At the LDA level, the full-Heusler MnFe<sub>2</sub>Si (1 1 0) surface (film thickness 5.8 Å) shows a work function of 5.1 eV.
According to PET-OMAD-S (machine-learned potential), the (11-20) surface of CuPt-ordered GaAlAs2 (space group R3m) (4.0 Å film) has an E<sub>surf</sub> of 0.6 J/m^2.